formula & symmetry & case & method & remark & result \\
\hline
Cs$_2$NaYCl$_6$ (cesium sodium yttrium chloride) & P4/mmm, tetragonal & P4/mmm order with 33% unlike pairs & GGA-PBEsol & - & configurational energy (Fm$\bar{3}$m ordering taken as zero) 68.83 meV per atom \\
CaAl2 & P6/mmm & started as P-3m1 & vdW-DF-cx & doubtful & ⟨v$_F$⟩ 7.745 10⁵ m/s \\
B2 TiRu & - & - & r²SCAN & - & density of states within about 0.2 eV of the Fermi energy 0.241 states/eV per atom \\
InGa$_5$PAs$_5$ & P3m1, trigonal & - & PET-OMAD-S (machine-learned potential) & - & enthalpy of formation -0.3 eV per atom \\